PBEsol on rescaled r2SCAN geometries gives the Br–vacancy complex in Pd (#225) (Br next to 12 Pd) (remark: not checked against measurements; run without spin, though r2SCAN would give the crystal moments; the small cell strains the interstitial, raising its energy) an Eb of interstitial Br to the vacancy (no ZPE, Eb > 0 for attraction) of 4.59 eV and a zero-point-corrected vacancy binding energy E_bind of interstitial Br (ZPE from r2SCAN, positive when binding is favorable) of 4.62 eV. r2SCAN+rVV10 on rescaled r2SCAN geometries gives one Br atom captured by the Ti monovacancy in titanium silicide (Ti5Si3) (#193) (the lowest of the inequivalent Ti sites, Br next to 5 Ti and 3 Si) (remark: not checked against measurements; includes the vacancy's move to another kind of site) an Eb of interstitial Br to the vacancy (no ZPE, Eb > 0 for attraction) of 0.34 eV and a zero-point-corrected vacancy binding energy E_bind of interstitial Br (ZPE from r2SCAN, positive when binding is favorable) of 0.35 eV.